EuSe2 (I4/mmm) | MACE-MPA-0 (machine-learned potential) | average volume per atom 25.5 Å^3/atom